rev-vdW-DF2 gives the reaction MoCl2* → MoCl* + Cl* on Mo(110) precovered with 6.2 I per nm² (1.12 nm² cell) (remark: this method missed its lab check on clean surfaces' barriers) a reaction barrier measured from the adsorbed reactant of 0.44 eV, a reverse activation barrier from the separately adsorbed products of 0.91 eV and a coverage-induced shift of the transition-state energy from its clean-surface value, both relative to the gas phase of 1.70 eV.

rev-vdW-DF2 gives H atom transfer from adsorbed CH2 to the Al-terminated RuAl(100) surface, leaving CH* (remark: this method missed its lab check) a reaction barrier measured from the adsorbed reactant of 1.45 eV.

RPBE//rev-vdW-DF2 predicts that the reaction cyclo[C(C(C)(CH2))CH(O)CC(C)CHCH]* → CH2C(C)CCHCHC(C)CCHO* on Ru(0001) has a reaction barrier measured from the adsorbed reactant of 0.47 eV.

r2SCAN+rVV10//rev-vdW-DF2 predicts that the reaction cyclo[CH2CH2CH2CHCH2CH2CHCH]* → cod* + H* on Rh(111) (cod: 1,5-cyclooctadiene) (remark: the same calculation in rev-vdW-DF2 missed its lab check; the slab's lower magnetic state isn't used) has a reaction barrier measured from the adsorbed reactant of 0.42 eV.